DFT results

Formula	Space group	System	Functional	Remark	Result
WCr₅ (1 1 0)	C2/m	11.0 Å film	HSE12s	-	calculated band gap 0.00 eV
In5Ga3P8	P1	Pb substituting for In (site 1 of 5), 1 in 10	r2SCAN+rVV10	-	ΔE_sub 1.86 eV
Pt₂NiCuAl₆ (11-20)	P3m1	8.3 Å film	DFT (LDA)	-	average DOS within approximately ±0.2 eV of the Fermi level 0.347 states/eV per atom
Sc2Rh6B	Fm-3m	(111) surface, 13.7 Å film	DFT-HSE06	-	WF 4.46 eV
ZrW₂Te₆	P-31m	-	vdW-DF3-opt2	-	cell volume per atom 26.8 Å^3/atom
BaPdGe₂ (11-20)	R-3m	12.8 Å film	DFT-r2SCAN	-	WF 3.29 eV
AgCu₆	I4/mmm	Au(Ag), 1 in 5	r2SCAN+SOC	doubtful: it includes the strain energy of another functional's geometry	ΔE_sub -0.38 eV
BiF3	Cmcm	(110) surface, 13.7 Å film	DFT-PBEsol	-	valence band maximum below the vacuum level 7.46 eV
Zr₄FeAg	P4/mcc	-	DFT-PBEsol	-	bulk modulus B 110 GPa
Ti₄Pt₄Ge₃Si	Cm	V(Ti)⁰ (site 1 of 4), 36-atom cell, from the pure elements	DFT-PBEsol	-	formation energy E_f 4.42 eV
BaCa₃Se₄	Imma	-	DFT (LDA)	doubtful: it includes the strain energy of another functional's geometry	heat of formation -2.13 eV/atom
CoPt	-	(001) surface slab, about 7 Å thick, with Rh for the outermost Pt	optPBE-vdW	-	spin polarisation of the electronic states near the Fermi level -34.12 %; highest spin magnetic moment among all atomic sites 1.851 μ_B